1. SrSiO3 in #19: r2SCAN C44 26.8 GPa, C55 38.9 GPa, C66 43.9 GPa
2. Rb4Al2S5 in Pna21: r²SCAN+rVV10 and r²SCAN C44 10.0 GPa, C55 10.6 GPa, C66 14.3 GPa
3. AlPO4 in P21: r2SCAN C44 18.3 GPa, C55 24.6 GPa, C66 24.4 GPa, C15 9.2 GPa, C25 18.2 GPa, C35 -5.1 GPa
4. defect chalcopyrite Al2ZnSe4: r2SCAN C16 0.8 GPa
5. ZnGeAsP in #9: r2SCAN C46 -0.3 GPa
6. Y2MnSnO6 in R3: r²SCAN+U and HSE06 C15 -1.0 GPa
7. Ba5OS4 in #79: r²SCAN+rVV10 and r²SCAN C11 94.3 GPa, C12 27.8 GPa, C13 18.5 GPa, C33 92.0 GPa, C44 18.6 GPa, C66 28.4 GPa
8. indium gallium nitride InGa7N8 in #8: r2SCAN C46 0.8 GPa